- alpha-quartz silica, defect pair of sulfur replacing oxygen and magnesium replacing silicon, charge -2: DFT-r2SCAN (remark: such values missed their lab check) initial-state O 1s core-level binding-energy shift relative to the perfect crystal, averaged over 2 atoms 2.4 Å from the defect center -3.88 eV, O 1s initial-state CLS (binding-energy scale, perfect-crystal reference) of one atom at a distance of 2.6 Å from the defect centre -3.79 eV, Si 2p initial-state CLS (binding-energy scale, perfect-crystal reference) of one atom at a distance of 2.6 Å from the defect centre -2.16 eV, Si 2p initial-state CLS (binding-energy scale, perfect-crystal reference) of one atom at a distance of 3.1 Å from the defect centre -2.46 eV, O 1s initial-state CLS (binding-energy scale, perfect-crystal reference) of one atom at a distance of 3.2 Å from the defect centre -1.78 eV, O 1s initial-state CLS (binding-energy scale, perfect-crystal reference) of one atom at a distance of 3.3 Å from the defect centre -1.75 eV
- monoclinic hafnium oxide, defect pair of nitrogen replacing oxygen and fluorine replacing oxygen, charge 0, on the O site with 3 Hf at 2.04 to 2.14 Å and the O site with 4 Hf at 2.14 to 2.25 Å: DFT-r2SCAN (remark: such values missed their lab check) O 1s initial-state CLS (binding-energy scale, perfect-crystal reference) of one atom at a distance of 2.6 Å from the defect centre -0.05 eV, O 1s initial-state CLS (binding-energy scale, perfect-crystal reference) of one atom at a distance of 2.7 Å from the defect centre -0.01 eV, O 1s initial-state CLS (binding-energy scale, perfect-crystal reference) of one atom at a distance of 2.8 Å from the defect centre -0.05 eV, O 1s initial-state CLS (binding-energy scale, perfect-crystal reference) of one atom at a distance of 2.9 Å from the defect centre -0.03 eV, initial-state O 1s core-level binding-energy shift relative to the perfect crystal, averaged over 3 atoms 3.1 Å from the defect center -0.01 eV, O 1s initial-state CLS (binding-energy scale, perfect-crystal reference) of one atom at a distance of 3.3 Å from the defect centre 0.04 eV